DFT results

When Zr<sub>2</sub>Cu (I4/mcm, No. 140) is calculated with r2SCAN, the absorption cross section per unit volume of a small sphere in water from 400 to 700 nm is 18 μm²/μm³ and the absorption cross section per unit volume of a small sphere in water from 700 to 1350 nm is 3.7 μm²/μm³.

When Rb2Np3O8(TeO3)2 (P-1) is calculated with r2SCAN shifted to the HSE06 gap, the static index of refraction (electronic only) is 1.87, the high-frequency dielectric constant is 3.50, the RI at 589 nm is 1.91, the static electronic birefringence is 0.101, the birefringence (λ = 589 nm) is 0.115 and the Abbe number is 27.

When CoAlTeO<sub>6</sub> (C2/c, No. 15) is calculated with r2SCAN+U, the nearest-neighbour bond length d(Al–O) is 1.89 Å, the nearest-neighbour bond length d(Te–O) is 1.92 Å and the nearest-neighbour bond length d(Co–O) is 2.03 Å.

When MgInPuCl<sub>6</sub> (P-31c, No. 163) is calculated with r2SCAN+rVV10, the energy separation to the next valence band of the same spin is 0.00 eV and the energy offset to the valence-band maximum of the other spin channel is 0.69 eV.

We ran r2SCAN on Y<sub>5</sub>Sc<sub>3</sub>S<sub>8</sub> (R-3m, No. 166) and found that its nearest-neighbour bond length d(Sc–S) is 2.65 Å and its nearest-neighbour bond length d(Y–S) is 2.71 Å.

We ran r2SCAN on Ag<sub>3</sub>Zn<sub>2</sub> (Immm, No. 71) and found that its reflectivity at 450 nm is 65 %, its reflectivity at 550 nm is 76 %, its reflectivity at 633 nm is 84 % and its reflectivity at 650 nm is 86 %.

We ran r2SCAN shifted to the HSE06 gap on Li4Ca3Sn2N6 (C2/m) and found that its static index of refraction (electronic only) is 2.29, its high-frequency dielectric constant is 5.23, its RI at 589 nm is 2.44, its static electronic birefringence is 0.114, its birefringence (λ = 589 nm) is 0.147 and its photon energy at which the direct absorption coefficient reaches 1 μm⁻¹ is 2.62 eV.

When RhPtB (Pmn2<sub>1</sub>, No. 31) is calculated with r2SCAN, the formation enthalpy is -0.3 eV atom⁻¹.